Computed values

H2O2 adsorbed on the Ir(111)(2×2)-O surface with O in fcc hollows at 1/4 ML, 0.98 intact molecules per nm² by r²SCAN+rVV10 (remark: at best metastable, as a reacted form is lower in r2SCAN+rVV10) → deformation energy of the surface 0.06 eV, deformation energy of the adsorbate 0.02 eV, interaction energy of the deformed adsorbate and surface -1.09 eV, nonlocal dispersion term of the adsorption energy -0.24 eV, zero-point energy change on adsorption 0.06 eV, highest harmonic wavenumber of the adsorbate 3597 cm-1
N2H4 on an amorphous HfO2 film surface with [OH] = 6.7 nm⁻², 0.84 intact molecules per nm² by r²SCAN+rVV10 (remark: one small patch, and a learned potential made the glass) → deformation energy of the surface 0.25 eV, deformation energy of the adsorbate 0.01 eV, interaction energy of the deformed adsorbate and surface -1.70 eV, nonlocal dispersion term of the adsorption energy -0.29 eV, zero-point energy change on adsorption 0.10 eV, highest harmonic wavenumber of the adsorbate 3518 cm-1
Hf(OtBu)4 adsorbed on β-Si3N4(0001) with 6.0 NH2 and 6.0 NH per nm², 0.67 intact molecules per nm² by r²SCAN+rVV10 → deformation energy of the surface 0.03 eV, deformation energy of the adsorbate 0.10 eV, interaction energy of the deformed adsorbate and surface -1.06 eV, nonlocal dispersion term of the adsorption energy -0.81 eV
SiMe3(OMe) adsorbed on Si(100)-(2×1), with one H on each dimer atom, 0.85 intact molecules per nm² by r²SCAN+rVV10 → deformation energy of the surface 0.00 eV, deformation energy of the adsorbate 0.01 eV, interaction energy of the deformed adsorbate and surface -0.35 eV, nonlocal dispersion term of the adsorption energy -0.28 eV
SiCl4 on an amorphous SiO2 film surface with [OH] = 4.1 nm⁻², 0.69 intact molecules per nm² by r²SCAN+rVV10 (remark: one small patch, and a learned potential made the glass; the surface is metastable, as it has a lower form) → deformation energy of the surface 0.01 eV, deformation energy of the adsorbate 0.01 eV, interaction energy of the deformed adsorbate and surface -0.62 eV, nonlocal dispersion term of the adsorption energy -0.39 eV, zero-point energy change on adsorption 0.01 eV, highest harmonic wavenumber of the adsorbate 627 cm-1
H2Se adsorbed on bare Rh(111), coverage 1.01 per nm², intact by r²SCAN+rVV10 (remark: at best metastable, as a reacted form is lower in r2SCAN+rVV10) → deformation energy of the surface 0.06 eV, deformation energy of the adsorbate 0.01 eV, interaction energy of the deformed adsorbate and surface -1.32 eV, nonlocal dispersion term of the adsorption energy -0.27 eV, zero-point energy change on adsorption 0.05 eV, highest harmonic wavenumber of the adsorbate 2260 cm-1
pyrrole adsorbed on bare TiN(100), 0.86 intact molecules per nm² by r²SCAN+rVV10 → deformation energy of the surface 0.05 eV, deformation energy of the adsorbate 0.01 eV, interaction energy of the deformed adsorbate and surface -0.85 eV, nonlocal dispersion term of the adsorption energy -0.40 eV
TiBr4/hydroxylated α-Al2O3(0001), bridging OH density 15.3 nm⁻², 0.73 intact molecules per nm² by r²SCAN+rVV10 → deformation energy of the surface 1.79 eV, deformation energy of the adsorbate 3.91 eV, interaction energy of the deformed adsorbate and surface -7.21 eV, nonlocal dispersion term of the adsorption energy -0.65 eV, zero-point energy change on adsorption 0.01 eV, highest harmonic wavenumber of the adsorbate 299 cm-1
acetylacetone (enol) adsorbed on Si0.5Ge0.5(100)-(2×1), with one Cl on each dimer atom, 0.82 intact molecules per nm² by r²SCAN+rVV10 (remark: one random arrangement of the alloy) → deformation energy of the surface 0.00 eV, deformation energy of the adsorbate 0.01 eV, interaction energy of the deformed adsorbate and surface -0.40 eV, nonlocal dispersion term of the adsorption energy -0.25 eV
tBuOH adsorbed on hydroxylated anatase TiO2(001), with 4.7 terminal OH per nm², 0.78 intact molecules per nm² by r²SCAN+rVV10 (remark: the real surface's reconstruction is left out) → deformation energy of the surface 0.22 eV, deformation energy of the adsorbate 0.03 eV, interaction energy of the deformed adsorbate and surface -1.18 eV, nonlocal dispersion term of the adsorption energy -0.22 eV
iPrOH adsorbed on Ru(0001), with a quarter layer of O in hcp hollows (2×2), coverage 0.99 per nm², intact by r²SCAN+rVV10 → deformation energy of the surface 0.04 eV, deformation energy of the adsorbate 0.06 eV, interaction energy of the deformed adsorbate and surface -1.42 eV, nonlocal dispersion term of the adsorption energy -0.40 eV
NH2 adsorbed on bare GaN(10-10), coverage 1.01 per nm², intact by r²SCAN+rVV10 → deformation energy of the surface 1.49 eV, deformation energy of the adsorbate 0.02 eV, interaction energy of the deformed adsorbate and surface -3.71 eV, nonlocal dispersion term of the adsorption energy -0.13 eV, zero-point energy change on adsorption 0.21 eV, highest harmonic wavenumber of the adsorbate 3544 cm-1